Task: estimate the r2SCAN ΔSCF on r2SCAN+rVV10 geometries result for an O atom (in a molecule with no bond to the surface; bonded to H and C; donating an H bond to N) of intact adsorbed iPrOH on amorphous Si3N4 bearing 4.3 NH2 groups and 4.3 NH groups per square nanometer (surface coverage 0.86 nm⁻²) (remark: not checked against measurements; one small patch, and a learned potential made the glass; the surface is metastable, as it has a lower form).
Answer: core-level O 1s binding-energy shift (relative to O bonded to H and C in gaseous iPrOH) -2.29 eV, initial-state part of the O 1s shift (relative to O bonded to H and C in gaseous iPrOH) -0.63 eV and final-state (screening) part of the O 1s shift (relative to O bonded to H and C in gaseous iPrOH) -1.66 eV

Task: estimate the HSE06 ΔSCF on r2SCAN geometries result for an O atom (neighbours Zn at 1.91 Å (which has 4 O), Zn at 1.93 Å (4 O), In at 2.08 Å (4 O); 2.58 Å from the defect) at an O vacancy holding two H (charge 0; as two H on metals; the missing O was bonded to 3 In and 1 Zn; nearest metals In at 1.7 Å, Zn at 2.3 Å, In at 2.4 Å, In at 2.7 Å and In at 3.6 Å) in amorphous In-Zn mixed oxide with a molar In-to-Zn ratio of 1:3 (remark: not checked against measurements; a learned potential made the glass).
Answer: core-level O 1s binding-energy shift (relative to its element's mean in the defect-free film) -1.02 eV